[the RPA on a reaction (on r2SCAN's orbitals)] CuGaSSe (I212121): energy to give off solid Se by the RPA = 1.07 eV per Se atom